| compound | space group | functional | mean electronic dielectric constant ε∞ | mean long-wavelength refractive index | optical birefringence (extraordinary minus ordinary) |
|---|---|---|---|---|---|
| CaCsH6Ir | F-43m, cubic | AK13 | 3.060 | 1.749 | 0.000 |
| NaSrAlH6 | F-43m | EV93 | 3.442 | 1.855 | 0.000 |